Computed values

| Formula | Symmetry | System | Theory | Remark | Computed minimum vertical band gap [eV] |
|---|---|---|---|---|---|
| Mo1 S1 Te3 W1 | #156 | - | optB88-vdW | doubtful: the gap is so narrow that the bands may be crossed or inverted | 0.144 |
| Hf1 N4 Si2 | #6 | uniaxial [010] strain of -1% | GFN1-xTB (tight binding) | - | 1.694 |